Crystal, Symmetry, Case, Method, Remark, Result
AlSc2N3, Immm, -, PBE, -, V/N 11 Å³/atom
Pt2Ni2GeSi3, Pm, -, PBEsol, -, density of states N(E) averaged over approximately E_F ± 0.4 eV 0.316 states/eV per atom
alpha-anhydrous cadmium sulfate, Pmn2_1, -, HSE06@PBE, -, computed minimum direct energy gap 5.491 eV
Mg2Li, P6_3/mmc, -, PET-OMat-S (machine-learned potential), -, formation energy 0.0 eV/atom
Ag4Cs2Cl4IBr, Pm, -, AM05, -, computed band gap 2.2 eV
Zr2CSe, R-3m, "zirconium-site lead (PbZr), 1 in 14", PBEsol, -, length of lattice vector a 3.468 angstrom; cell length c 19.00 angstrom; average bond length at the dopant site (3 nearest neighbors) 2.496 angstrom; change in average atomic volume 2.330 %
Ga2PAs (100) surface, Pmn2_1, 7.9 Å film, HSE06@PBE, -, electron affinity 3.8 eV
YLa3, P6_3/mmc, -, optB86b-vdW, doubtful: it includes the strain energy of another functional's geometry, formation energy 0.0 eV/atom